Calculated properties

We ran DFT-r2SCAN on Cl on N's site at the top of the slip by 1/2[1-10] on (110) in titanium nitride (#225) and found that its net atomic charge of Cl from Bader analysis, site nearest the fault plane is -0.89 e, its nearest-neighbor distance of Cl on the site nearest the fault plane is 2.25 angstrom, its Bader charge on Cl in the bulk-like region far from the fault is -0.87 e, its nearest-neighbor distance of Cl far from the fault is 2.346 angstrom and its relaxation volume far from the fault is 12.0 Å³.

When the CsCl-type RuAl(110) / about 10 Å of melt-quenched Ta3SiN2 / CsCl-type RuAl(110) junction (average over 3 small realizations, bottom layer first, close-packed rows parallel) is calculated with r2SCAN + Landauer transport (remark: this method missed its lab check on sharp joins of pure metals; a learned potential made the glass; it has moments that may be an artifact), the AR is 4.24 fΩ m².

When a neutral Nb atom interacting with a neutral Ag atom in vacuum (lowest state found, referenced to the free atoms) is calculated with scalar-relativistic Hartree-Fock (remark: not checked against measurements), the interatomic potential energy U(r) at r = 0.3 Å is 11319.0 eV, the interatomic potential energy U(r) at r = 0.35 Å is 7783.7 eV, the interatomic potential energy U(r) at r = 0.4 Å is 5395.7 eV, the interatomic potential energy U(r) at r = 0.45 Å is 3816.5 eV, the interatomic potential energy U(r) at r = 0.5 Å is 2791.6 eV and the interatomic potential energy U(r) at r = 0.6 Å is 1601.5 eV.

We ran harmonic transition-state theory on r2SCAN+rVV10//rev-vdW-DF2 on the surface reaction cyclo[CH(SiCl)CHCHCHCH]* → (C5H5)* + SiCl* over the Ni/Si-terminated (111) plane of NiSi (remark: the same calculation in rev-vdW-DF2 missed its lab check on barriers; the saddle has no imaginary mode on a rigid slab) and found that its log10(kf/s⁻¹) at 200 °C is 5.9, its log10(kf/s⁻¹) at 300 °C is 7.1, its log10(kf/s⁻¹) at 400 °C is 8.0 and its log10 of the reverse rate coefficient in s⁻¹ per surface site at 300 °C, for unit coverages of the reacting species is -2.1.